Calculated properties

formula  case  functional  remark  Ir 4f7/2 binding energy (referenced to the Fermi level, calibrated to one measured line) [eV]  EB(Ir 4f7/2) − EB(substrate Ir 4f7/2) [eV]
clean Ir(111)  surface Ir atom (bonded to 9 Ir, and to Cl and W of the adsorbate; 0.2 Å above the adsorbate-free surface's top heavy atom; one of 2 alike) beside reacted WCl6 (split into Cl5W (on Ir) and Cl (on Ir)), at a coverage of 0.98/nm²  RPBE ΔSCF on r²SCAN+rVV10 geometries  its lab check passed, but had no case like this; other products may be lower  60.61  -0.20